Computed values

Ru(0001) (clean surface), reaction Ru(EtCp)(dmpd) → C14H19Ru* + H* (by C-H scission; Ru(EtCp)(dmpd) = (2,4-dimethylpentadienyl)(ethylcyclopentadienyl)ruthenium) at a full inhibitor layer of 3-hexyne (bound by hexyne → C6H9* + ½ H2; 3.2 per nm²), 1.57 nm² supercell | r²SCAN+rVV10 | reacting C-H distance at the transition state 1.77 Å | reacting H-Ru distance at the transition state 1.77 Å | reacting C-Ru distance at the transition state 2.48 Å
W(110) (clean surface), reaction Mo(PhEt)2 → C16H19Mo* + H* (by C-H scission; Mo(PhEt)2 = bis(ethylbenzene)molybdenum) at a full inhibitor layer of butanethiol (bound by BuSH → C4H9* + S* + ½ H2; 2.7 per nm²), less one molecule per cell,, 1.48 nm² supercell | r²SCAN+rVV10 | reacting C-H distance at the transition state 1.41 Å | reacting H-W distance at the transition state 1.88 Å | reacting C-W distance at the transition state 2.31 Å